DFT results

Ti2CuAg3 in P-6m2
functional: r2SCAN meta-GGA
remark: without LO-TO splitting
ω_max(Γ): 221 cm-1

Zr3N2 in R3m
functional: PET-MAD-S 1.6 (machine-learned potential)
remark: without LO-TO splitting
ω_max(Γ): 566 cm-1

L12 FePt3 in Pm-3m, +3% uniaxial strain along [110]
functional: MEAM (force field)
remark: not the ground state; without LO-TO splitting
ω_max(Γ): 216 cm-1

RbNaTeCl6 in P312
functional: DFT (PBEsol)
remark: without LO-TO splitting
ω_max(Γ): 277 cm-1

BaOsO3 in Pm-3m, at 8 GPa
functional: BEEF-vdW
remark: without LO-TO splitting
ω_max(Γ): 588 cm-1

Ti5Co in P4/mmm
functional: EAM (force field)
remark: without LO-TO splitting
ω_max(Γ): 290 cm-1

CaCdCu4O6 in Pmm2, +3% biaxial strain in the (100) plane, other dimensions held
functional: DFT (PBEsol)
remark: without LO-TO splitting
ω_max(Γ): 594 cm-1

Ge5S2Se6Te2 in P3m1
functional: rVV10
remark: without LO-TO splitting
ω_max(Γ): 321 cm-1

NiRh3Al8 in Pm-3m
functional: DFT (PBEsol)
remark: without LO-TO splitting
ω_max(Γ): 343 cm-1

SrPd2P4 in I4/mmm
functional: DFT (PBEsol)
remark: without LO-TO splitting
ω_max(Γ): 521 cm-1

HfNI in P4/nmm
functional: r²SCAN+D3(BJ)
remark: without LO-TO splitting
ω_max(Γ): 702 cm-1

ordered MgLaCuSi1.5Ge0.5 in C2
functional: r2SCAN meta-GGA
remark: without LO-TO splitting
ω_max(Γ): 401 cm-1